First-principles data

According to r²SCAN, InGaZnO4 (R3m) with Ce on 25% of the Ga sites (3.1×10²¹ cm⁻³) (crystal with Ga and Zn in separate layers, periodic array of neutral dopants, at the undoped r2SCAN lattice, site symmetry 3m) (remark: not checked against measurements) has a mean nearest-neighbor distance of Ce of 2.168 Å, a shortest nearest-neighbor distance of Ce of 2.134 Å, a longest nearest-neighbor distance of Ce of 2.223 Å, a displacement of Ce from the lattice site of 0.14 Å, a magnetic moment per dopant of 0.85 μB and a mean nearest-neighbor distance of the replaced atom in the undoped host of 1.932 Å.